* surface reaction H2O* + Br* ⟶ HBr* + OH* on the Mo(110) slab: harmonic transition-state theory on RPBE//rev-vdW-DF2 200 °C forward rate constant per site at unit coverages, log10(k/s⁻¹) -1.4, 300 °C forward rate constant per site at unit coverages, log10(k/s⁻¹) 1.1, 400 °C forward rate constant per site at unit coverages, log10(k/s⁻¹) 2.8, common logarithm of the rate constant of the back reaction in s⁻¹ per site, at 300 °C and unit coverages 12.1
* SiHOH* → OH* + SiH* on Ru(0001): harmonic transition-state theory on RPBE//rev-vdW-DF2 (remark: a bond is so stretched that an adsorbate may be little more than its pieces; the barrier may be far too high, as the path may not begin at the reactant's lowest pose) log10 of the rate constant of the forward reaction in s⁻¹ at 200 °C -4.8, log10 of the rate constant of the forward reaction in s⁻¹ at 300 °C -1.9, log10 of the rate constant of the forward reaction in s⁻¹ at 400 °C 0.2